{"compound": "cubic diamond (carbon)", "system": "Na at a substitutional site, charge 0, spin 3/2, about Td symmetry, nucleus: C with 4 C at 1.48 to 1.55 Å, 1.48 Å from the atom with the most spin, mean of 12 alike", "method": "PBEsol on HSE06 geometries", "isotropic ¹³C hyperfine coupling a [MHz]": -5.44, "axial ¹³C hyperfine coupling b (A∥ = a + 2b) [MHz]": 0.60, "net spin on the atom (in its Voronoi cell) [electrons]": 0.007}